Calculated properties

Within rVV10, TeSe2 (C2) (+1.6% uniaxial strain along [010]) (remark: doubtful: it relaxed to a cell whose proportions differ from the given one's by over 8%) is found to have a computed band gap of 0.40 eV.
Within DD-RSH-CAM, In2Te5 (#87) is found to have a computed band gap of 1.69 eV.
InGa6P7 (#160) was studied in HSE06, where its computed band gap equals 1.97 eV.
TiAgZn (P-6m2) was studied in HSE06, where its computed band gap equals 0.00 eV.
InGa3AlAs2Sb3 (#8) (at 4.5 GPa) was studied in CAM-B3LYP (remark: doubtful: the k-points may have missed a band edge, or a crossing of bands), where its computed band gap equals 3.94 eV.
YAl3O6 (#146) (+2.25% uniaxial strain along [0001]) was studied in HSE06, where its computed band gap equals 6.96 eV.
Within r2SCANh, SrNaN (#107) is found to have a computed band gap of 1.28 eV.
PdAgO2 (#47) (+2% biaxial strain in the (001) plane, other dimensions held) was studied in r²SCAN, where its computed band gap equals 0.00 eV.
Within sX-LDA, CdHgSeTe (#6) (-0.8% uniaxial strain along [001]) is found to have a computed band gap of 0.30 eV.
Within HSE06, AuCa (#63) is found to have a computed band gap of 0.00 eV.
half-Heusler TiCoSb (F-43m) (-2% uniaxial strain along [110]) was studied in r2SCAN-L, where its computed band gap equals 1.00 eV.
2H-GaAs was studied in PBEsol, where its computed band gap equals 0.39 eV. In experiments on GaAs (F-43m), the band gap is 1.4 eV (300 K).
Within HSE06, NiBi2 (#12) is found to have a computed band gap of 0.00 eV.
Within vdW-DF-cx, CsNaCd2Sb2 (#164) is found to have a computed band gap of 0.00 eV.
MoAs2 (#194) (on the lattice of CrAs2) was studied in HSE12s, where its computed band gap equals 0.00 eV. In experiments on unstrained MoAs2 (C2/m), the band gap is 0 eV (a metal, no gap).
wurtzite SiGe (+1.2% biaxial strain in the (0001) plane) was studied in LDA, where its computed band gap equals 0.16 eV. Experimentally, Si0.5Ge0.5 (alloy, amorphous) has an optical gap of 1.43 eV (film, hydrogenated a-Si,Ge:H, about 50 at.% Ge, magnetron sputtered, Tauc plot).
Rb2LiLuF6 (#225) (on the lattice of Rb2LiScF6) was studied in r²SCAN, where its computed band gap equals 7.46 eV.
TiZrSnS6 (#8) (+0.8% biaxial strain in the (001) plane) was studied in rVV10, where its computed band gap equals 0.44 eV.
Within HSE06, In4GaAsBi4 (Imm2) is found to have a computed band gap of 0.00 eV.
Within HSE06+D3(BJ), ZrPtS3Te (#156) is found to have a computed band gap of 0.27 eV.
Within PBEsol+DMFT, Ni5AuPd2 (#65) is found to have a computed band gap of 0.00 eV.
Within r²SCAN, ScCoAl5 (#123) is found to have a computed band gap of 0.00 eV.
RbAg2RhF6 (#148) (+1.6% biaxial strain in the (11-20) plane, other dimensions held) was studied in PBEsol, where its computed band gap equals 1.37 eV.
Within r²SCAN, Rh2PtGa (#123) is found to have a computed band gap of 0.00 eV.